Calculated properties

When AuLi₃Na₂S₃ (space group C2/m, No. 12) (element: Au) is calculated with r2SCAN, harmonic, the r2SCAN rms vibrational amplitude of Au per Cartesian direction at 298 K is 0.114 Å.